{"compound": "FeNb₈", "space_group": "Fmmm", "system": "(001)-oriented surface, 6.8 Å slab", "method": "HSE06", "calculated energy band gap [eV]": 0.00}
{"compound": "Al₄V₅", "space_group": "I4/mmm", "system": "(110)-oriented surface, 12.2 Å slab", "method": "HSE06", "calculated energy band gap [eV]": 0.00}
{"compound": "Pt₂Rh₃Ir₂", "space_group": "P1̄", "method": "PBEsol", "calculated energy band gap [eV]": 0.00}
{"compound": "SnAg₆Sr₂", "space_group": "P3̄m1", "method": "HSE06", "calculated energy band gap [eV]": 0.00}
{"compound": "AcNaTe₂", "space_group": "R3̄m", "method": "N12-SX", "calculated energy band gap [eV]": 2.39}
{"compound": "TiHfC₂", "space_group": "Pmmn", "system": "(100)-oriented surface, 9.5 Å slab", "method": "HSE06", "calculated energy band gap [eV]": 0.00}
{"compound": "MoNb₄", "space_group": "I4/m", "system": "(100)-oriented surface, 10.9 Å slab", "method": "HSE06", "calculated energy band gap [eV]": 0.00}
{"compound": "TlO₃Cl", "space_group": "R3m", "system": "(112̄0)-oriented surface, 6.0 Å slab", "method": "HSEsol", "calculated energy band gap [eV]": 5.69}
{"compound": "titanium monosulfide", "space_group": "P6₃/mmc", "method": "LDA", "calculated energy band gap [eV]": 0.00}
{"compound": "InCuTiMg", "system": "film, in (110) orientation,, about 11 Å thick, with aluminum in place of the outermost indium", "method": "HSEsol", "calculated energy band gap [eV]": 0.00}
{"compound": "InGd", "space_group": "R3̄m", "method": "HSE06", "calculated energy band gap [eV]": 0.00}
{"compound": "RuSrGe₃", "space_group": "I4mm", "system": "(100)-oriented surface, 13.3 Å slab", "method": "PBEsol", "calculated energy band gap [eV]": 0.00}